* MgIn₂VO₆ [R3], neutral vanadium antisite on the Mg site, periodic cell with 40 atoms: LDA mean density of states in a window of roughly ±0.4 eV centred on E_F 0.403 states/eV per atom, spin polarization near E_F 98.69 %, total magnetic moment per cell 7 Bohr magnetons, maximum local spin moment 1.613 Bohr magnetons
* CaTi₂O₄ [Cmcm], substitutional Y impurity at the Ca site (Y_Ca), 1/6 substitution: vdW-DF-C09 mean density of states in a window of roughly ±0.4 eV centred on E_F 0.446 states/eV per atom
* Ti5B6 [Cmmm]: HISS mean density of states in a window of roughly ±0.4 eV centred on E_F 0.282 states/eV per atom
* δ-MoN [P6₃mc], substitutional Ag impurity at the Mo site (Ag_Mo) (site 1 of 2), 1/16 substitution: PBEsol mean density of states in a window of roughly ±0.4 eV centred on E_F 0.444 states/eV per atom
* Yb₄Bi₃ [I-43d], neutral Xe interstitial defect (Xeᵢ), periodic cell with 28 atoms: PBEsol (remark: doubtful) mean density of states in a window of roughly ±0.4 eV centred on E_F 7.261 states/eV per atom
* TaRhNi₂ [Amm2], neutral Rh vacancy (V_Rh), periodic cell with 32 atoms: PBEsol mean density of states in a window of roughly ±0.4 eV centred on E_F 0.504 states/eV per atom
* Ti₃PtSe₆ [R-3], neutral Pt antisite on the Ti site (Pt_Ti) (site 2 of 2), periodic cell with 30 atoms: PBEsol (remark: doubtful: the average over energy may be far from the value at the Fermi level itself, and can even change the other way) mean density of states in a window of roughly ±0.4 eV centred on E_F 0.532 states/eV per atom
* Au4In5Sn3 [Fmm2]: HSE12s mean density of states in a window of roughly ±0.4 eV centred on E_F 0.300 states/eV per atom
* Ni6GaAl5 [Cmmm], neutral Al vacancy (site 2 of 3), 36-atom cell: PBEsol mean density of states in a window of roughly ±0.4 eV centred on E_F 0.503 states/eV per atom
* ZrMoSe3Te [P3m1]: rVV10 mean density of states in a window of roughly ±0.4 eV centred on E_F 0.468 states/eV per atom
* La₂Sr₂Zn [Fmmm]: PBEsol mean density of states in a window of roughly ±0.4 eV centred on E_F 1.330 states/eV per atom
* CaHf₃N₄ [P6₃/mmc], substitutional Zr impurity at the Hf site (Zr_Hf) (site 1 of 2), 16.7% Zr doping: PBEsol mean density of states in a window of roughly ±0.4 eV centred on E_F 0.230 states/eV per atom
* Co₅CuAl₆ [Cmmm], neutral Al vacancy (V_Al) (next to 6 Al, 6 Co and 2 Cu), periodic cell with 36 atoms: PBEsol mean density of states in a window of roughly ±0.4 eV centred on E_F 0.538 states/eV per atom, total magnetic moment per cell 0.000 Bohr magnetons, maximum local spin moment 0.000 Bohr magnetons, spin polarization near E_F 1.55 %
* MgPt₃ [Cmmm]: PBEsol mean density of states in a window of roughly ±0.4 eV centred on E_F 0.652 states/eV per atom, polycrystalline shear modulus in the Voigt-Reuss-Hill approximation 86.75 GPa, VRH-averaged elastic modulus E 229.4 GPa, ν (Hill average) 0.322
* V₂AuS₄ [Imm2], neutral Au antisite on the S site (Au_S) (3-fold site), periodic cell with 35 atoms: HSE06 mean density of states in a window of roughly ±0.4 eV centred on E_F 0.381 states/eV per atom
* SrMg₂Rh [Cmcm], substitutional Li impurity at the Mg site (Li_Mg), 1/16 substitution: r2SCAN+SOC mean density of states in a window of roughly ±0.4 eV centred on E_F 0.478 states/eV per atom